First-principles data

r²SCAN run on scandium indium nitride (Sc2InN), film, in (10-10) orientation,, about 14 Å thick (on the ordered crystal's own axes) finished: electronic density of states near the Fermi level (within about 0.2 eV) = 0.629 states/eV per atom
r²SCAN+D4 run on moganite (SiO2) [C2/c, monoclinic], Yb substitutional on Si (site 2 of 2), 1 in 12 finished: total spin magnetic moment of the cell = 2 Bohr magnetons, highest spin magnetic moment among all atomic sites = 1.121 Bohr magnetons
rVV10 run on monoclinic manganese cobalt nickel selenide (MnCoNiSe3) [P21/m, monoclinic], nanosheet, 1 layer (remark: doubtful) finished: work function φ = 4.86 eV
r²SCAN run on rhombohedral B1 Se2 Ta2 [R-3m, rhombohedral] finished: electronic density of states near the Fermi level (within about 0.2 eV) = 0.301 states/eV per atom
r²SCAN run on Ca4In3 [R-3], neutral Ca vacancy (next to 2 Ca and 6 In), 28-atom cell finished: electronic density of states near the Fermi level (within about 0.4 eV) = 0.510 states/eV per atom
r²SCAN+SOC run on tetragonal Y-Pd-In compound YPd9In2 [P4/mmm, tetragonal], neutral Pd-site vacancy (site 2 of 4), 24-atom cell, from the pure elements (remark: doubtful: it includes the strain energy of another functional's geometry) finished: energy of formation = 1.10 eV
GGA-PBEsol run on monoclinic Cd4 Hg1 S3 Te3 Zn1 [Cm, monoclinic] finished: alloy formation enthalpy from the Cm parent compounds Cd4Hg2S3Te3 and Cd4Zn2S3Te3 = -4.820 meV per atom
MACE-MPA-0 (machine-learned potential) run on tetragonal Cs2 Na4 Rb2 S3 Se1 [I4mm, tetragonal] finished: formation energy = -1.07 eV per atom
HSE run on MnFe2PtNi4 [Amm2] finished: formation energy = -0.31 eV per atom
rev-vdW-DF2 run on rhombohedral iron lead oxide (FePbO3) [R-3, rhombohedral] finished: net spin moment = 0.40 μB per atom
PET-OMAD-S (machine-learned potential) run on triclinic Cs1 La1 S1 Te1 [P1, triclinic] finished: transverse elastic wave velocity in the polycrystal = 1.657 km s⁻¹, Debye temperature from elastic wave velocities = 165.7 K
r²SCAN run on monoclinic Al3 Ga2 P3 Sb2 [Cm, monoclinic], Si substitutional on Sb (site 2 of 2), 1 in 6 finished: lattice parameter along the a axis = 13.45 Å, b lattice parameter = 3.966 Å, c lattice constant = 9.935 Å, average distance from the dopant site to its 4 nearest neighbors = 2.428 Å, relative change in mean atomic volume = -1.922 %